Simulation summary

formula; symmetry; method; result
BeLiRbF4; P6_3; r2SCAN; "energy above the hull (EAH) 0.0 meV atom⁻¹; cohesive energy Ec 4.71 eV atom⁻¹; ρ 2.93 g/cm³"
TlRbGeO2S; P-1; r2SCAN; splitting of the top two valence bands 0.18 eV
InRh2Ca2; C2/c; r2SCAN; "elastic stiffness C11 117 GPa; elastic stiffness C12 45.7 GPa; elastic stiffness C13 68.6 GPa; elastic stiffness C22 94.6 GPa; elastic stiffness C23 48.1 GPa; elastic stiffness C33 122 GPa"
La2BiN; P4/nmm; HSE06; computed SOC-corrected band gap 0.00 eV
vaterite CaCO3; C2/c; r2SCAN; "nearest-neighbour bond length d(C–O) 1.28 Å; nearest-neighbour bond length d(Ca–O) 2.31 Å"
CdKRb3Cl6; R-3c; r2SCAN+rVV10; "energy above the hull (EAH) 0.0 meV atom⁻¹; cohesive energy Ec 3.25 eV atom⁻¹; ρ 3.11 g/cm³"
SnAgSc; P-62m; r2SCAN; Fermi-level DOS including spin-orbit effects 0.18 per eV per atom
YNiP; P63/mmc; r2SCAN; ΔHf -1.3 eV atom⁻¹
NiSbF; Pmmn; r2SCAN; "magnetisation μ0M 0.048 T; spin polarisation at the Fermi level -32 %"
BiAsO4; I41/amd; r2SCAN; "size of the As NMR quadrupolar coupling CQ 30.3 MHz; maximum arsenic nuclear quadrupole resonance (NQR) frequency 15.2 MHz; Vzz(O) 13.2 ×10²¹ V/m²; quadrupole asymmetry parameter for oxygen 0.30; size of the O NMR quadrupolar coupling CQ 8.18 MHz; maximum oxygen nuclear quadrupole resonance (NQR) frequency 2.41 MHz"
Ti2PtBa4O10; Cmce; r2SCAN; "Vzz(Ti) -0.64 ×10²¹ V/m²; quadrupole asymmetry parameter for titanium 0.69; size of the Ti NMR quadrupolar coupling CQ 3.83 MHz; maximum titanium nuclear quadrupole resonance (NQR) frequency 0.779 MHz"
YCsSeS; P6_3mc; r2SCAN+rVV10; "Vzz(Cs) -16.8 ×10²¹ V/m²; quadrupole asymmetry parameter for cesium 0.00; size of the Cs NMR quadrupolar coupling CQ 1.39 MHz; maximum cesium nuclear quadrupole resonance (NQR) frequency 0.299 MHz; Vzz(Y) 1.99 ×10²¹ V/m²; quadrupole asymmetry parameter for yttrium 0.00"
Ti2AlO4; I-4; r2SCAN+U; ΔE to next VB (same spin) 0.01 eV
AlBa2F7; C2/c; HSE06; computed band gap 8.8 eV
VTlK2O4; Pmmn; r2SCAN shifted to the HSE06 gap; "na(589 nm) 1.97; real part of the refractive index for E ∥ b at 589 nm 2.00; refractive index n in the crystallographic c direction at λ = 589 nm 1.97"
Pb4IF7; Cmcm; r2SCAN; "Vzz(I) 0.45 ×10²¹ V/m²; quadrupole asymmetry parameter for iodine 1; size of the I NMR quadrupolar coupling CQ 7.46 MHz; maximum iodine nuclear quadrupole resonance (NQR) frequency 1.97 MHz"